α-cristobalite SiO2(101) surface with 4.9 OCH3 groups per nm², etch step (*O)3Si(OCH3) + HF(g) + H2O(g) → (*O)2SiF(OCH3) + *OH + H2O(g) (HF breaking the Si-O back bond, with H2O as the proton's relay), 1.63 nm² supercell; r2SCAN+rVV10; Si-F distance at the transition state (a bond that the reaction forms): 1.85 Å; O-H bond length at the saddle point, shorter of two new bonds: 1.06 Å; O···H distance in the TS, longer of the two bonds that form: 1.40 Å; scissile F–H bond length in the transition structure: 1.43 Å; scissile O–H bond length in the transition structure: 1.08 Å; scissile Si–O bond length in the transition structure: 1.73 Å